{"compound": "BaCaMgSbAs", "space_group": "Cmc2_1", "system": "temp. 600 K", "method": "r2SCAN+rVV10", "lattice thermal conductivity κ_L in the a direction [W m-1 K-1]": 1.2, "lattice thermal conductivity along the b axis [W m-1 K-1]": 0.86, "lattice thermal conductivity along the c axis [W m-1 K-1]": 1.2}